{"formula": "trigonal Mn(SH)Br", "sg": "#156", "xc": "r2SCAN+rVV10", "density [g/cm3]": 3.54, "E_coh per atom [eV atom⁻¹]": 3.37}
{"formula": "monoclinic Na3CrF5", "sg": "#8", "xc": "r2SCANh", "V/N [A^3/atom]": 13.1}